Calculated properties

1. Fe₁₄CoGe (Cmmm): DFT (r2SCAN) incompressibility 173 GPa